Calculated properties

Calculations on a C atom (in a molecule with no bond to the surface; bonded to 3 H and C) of intact adsorbed EtOH on (101)-oriented α-cristobalite SiO2 with surface concentrations of 2.4 × 10¹⁴ OSi(CH3)3/cm² and 2.4 × 10¹⁴ OH/cm² (adsorbed at an areal density of 0.61/nm²) with r2SCAN ΔSCF on r2SCAN+rVV10 geometries (remark: its lab check passed, but had no case like this; one of several forms of this termination) yield a C 1s BE (vs. E_vac of the adsorbate-free surface, one-point calibration to experiment) of 289.84 eV.